compound  symmetry  system  functional  remark  result  observed
W₅Al₂C₃  R3̄m  at 10 GPa  DFT-r2SCAN  -  cell length a 2.982 Å; unit-cell edge length c 47.94 Å; calculated density 13.62 g/cm^3; average distance from each atom to its closest neighbor 2.230 Å; distance from tungsten to the closest atom in its first coordination shell 2.088 Å; largest W–ligand distance in the first coordination shell 2.162 Å  -
Ba₃Be₃As₂PH₃  R3  (101̄0) in-plane biaxial strain of +0.8%  DFT-HSE06  -  unit-cell edge length c 15.05 Å; calculated density 4.759 g/cm^3; average distance from each atom to its closest neighbor 1.942 Å; distance from hydrogen to the closest atom in its first coordination shell 1.456 Å; largest H–ligand distance in the first coordination shell 1.456 Å; out-of-plane strain normal to (101̄0) -0.366 %  -
ordered Mg₀.₅Zn₀.₅Pt₃  Fm3̄m  (111) in-plane biaxial strain of -1.6%  rVV10  -  density of states within about 0.2 eV of the Fermi energy 0.939 states/eV per atom; total energy per atom referenced to zero strain 9.040 meV atom⁻¹; avg. in-plane stress (+ = tension) -6.027 GPa  -
Ba₂MgAgAl₄  C2/m  uniaxial strain ε = -0.8% along [010]  DFT-r2SCAN  -  volume 28.4 A^3/atom  -
Pt₃Ir₂Co₅  P3m1  (0001) in-plane biaxial strain of +0.75%  DFT-PBEsol  -  volume 13.0 A^3/atom  -
Rb2N2F  C2/m  +3.6% shear strain between [001] and [010]  DFT-r2SCAN  -  average distance from each atom to its closest neighbor 2.142 Å; distance from rubidium to the closest atom in its first coordination shell 2.788 Å; largest Rb–ligand distance in the first coordination shell 3.220 Å  -
La₂YAg₃O₆  C2/m  -  BLYP  doubtful: it includes the strain energy of another functional's geometry  formation enthalpy -2.40 eV/atom  -
B₂CO  I4̄2d  -  DFT-HSE06  -  volume 6.3 A^3/atom  -
Zr₂TiTe₆  C2/m  -  vdW-DF2  -  theoretical VBM–CBM gap 0.00 eV  -
Sr₂ZrO₂S₂  I4/mmm  -  DFT (LDA)  -  refractive index at 589 nm 2.737; k at 589 nm 0.003; refractive index at 193 nm 2.299; k at 193 nm 1.801  -
LaHfNO₂  Pmma  -  AM05  doubtful: it includes the strain energy of another functional's geometry  formation enthalpy -2.70 eV/atom  -
CuZnHgBSe4  I-4  +0.5% uniaxial strain along [100]  DFT-r2SCAN  -  effective mass of electrons 0.09 m₀  -
MgGa2HfO6  R3  +3% uniaxial strain along [0001]  DD-r2SCANH  -  theoretical VBM–CBM gap 6.22 eV  -
BC₂V₆  R3̄  (0001) in-plane biaxial strain of +0.5%  DFT-r2SCAN  -  volume 11.1 A^3/atom  -
ordered VPtS₃Te₀.₅Se₀.₅  P1  in the ferromagnetic phase  HSE06+D3(BJ)  -  density of states within about 0.4 eV of the Fermi energy 0.102 states/eV per atom; electron spin polarization in an energy window around E_F 26.40 %; largest local magnetic moment (spin contribution) 1.164 μB  -
NbPtS₄  P2/m  -  r2SCAN+D3(BJ)  -  cell length a 5.617 Å; b 3.512 Å; unit-cell edge length c 6.002 Å; calculated density 5.838 g/cm^3; average distance from each atom to its closest neighbor 2.421 Å; conventional-cell β 90.55 degrees  -
Pb₃HfTiMnO₉  P3m1  -  DD-r2SCANH  -  largest local magnetic moment (spin contribution) 2.853 μB  -
Zr₂Ti₃Ge₄  P2₁/c  -  OFR2  -  theoretical VBM–CBM gap 0.00 eV  -
Sr2ZrTiO6  P4/mmm  -  AM05+U  doubtful  effective mass of electrons 0.72 m₀  -
copper zinc tin sulfide  C2  -  GW (G₀W₀@r2SCAN)  -  theoretical VBM–CBM gap 0.73 eV  -
double perovskite Ba₂GdSbO₆  -  -  GAM  -  volume 15.9 A^3/atom  -
ordered Ta₀.₅Nb₀.₅N  Imm2  (001) in-plane biaxial strain of -1%  vdW-DF2  -  harmonic average of the effective mass of holes over crystal directions 0.181 m₀; total energy per atom referenced to zero strain 5.213 meV atom⁻¹; avg. in-plane stress (+ = tension) -7.343 GPa  -
ordered W₀.₈Mo₀.₂N  P6̄m2  (112̄0) in-plane biaxial strain of -1%  DFT-PBEsol  -  volume 9.9 A^3/atom  -
WFeNi₆  P4/mmm  at 7.5 GPa  DFT (LDA)  -  density of states within about 0.2 eV of the Fermi energy 1.230 states/eV per atom; electron spin polarization in an energy window around E_F -45.75 %; largest local magnetic moment (spin contribution) 2.762 μB  -
HfFe4Pd  F-43m  -  LAK  -  theoretical VBM–CBM gap 0.00 eV  -
ScBN₂  P3m1  -  DFT-r2SCAN  -  volume 10.2 A^3/atom  -
MgVCl6  R-3  -  PBEsol+DMFT  -  largest local d moment surviving at long times in the paramagnet 1.090 μB; instantaneous d-shell moment (maximum over sites) 1.701 μB  -
Na₂ScTiO₄  P2/m  (001) in-plane biaxial strain of +2.4%  MACE-MPA-0 (machine-learned potential)  -  total energy per atom referenced to zero strain 9.593 meV atom⁻¹; avg. in-plane stress (+ = tension) 5.373 GPa  -
alpha-nitrogen (N)  -  -  HSE06+D3  doubtful: two programs disagree under rev-vdW-DF2  cell length a 5.543 Å  a = 5.66 Å (cubic)
FeCo₄Ni₄  I4/mmm  -  PET-OMat-S (machine-learned potential)  -  bulk elastic modulus 182 GPa  -
C₁₂Cl₈N₄O₂  C2/m  -  HSE06+D3(BJ)  -  theoretical VBM–CBM gap 2.00 eV  -
ordered In₀.₅Al₀.₅As  P3m1  (112̄0) in-plane biaxial strain of -1%  DFT-HSE06  -  cell length a 4.128 Å; unit-cell edge length c 6.770 Å; calculated density 4.807 g/cm^3; average distance from each atom to its closest neighbor 2.489 Å; distance from arsenic to the closest atom in its first coordination shell 2.442 Å; largest As–ligand distance in the first coordination shell 2.626 Å  -